Calculated properties

Calculations on a surface N atom (bonded to 3 Ti, and to Ta of the adsorbate; 0.2 Å above the adsorbate-free surface's top heavy atom) beside the adsorbed product of the step N-H* + Ta(NMe2)5 → N-Ta(NMe2)4* + HNMe2 on TiN(111) with NH adsorbed at 100% of the lattice positions that the next N atoms would occupy (adsorbate coverage of 1.08 per nm²) with r²SCAN+rVV10 (remark: an idealized termination; the product may have lower forms) yield a shortest N–Ti bond length of 2.11 Å, a longest N–Ti bond length of 2.16 Å and a length of the N-Ta bond to the adsorbed species of 1.96 Å.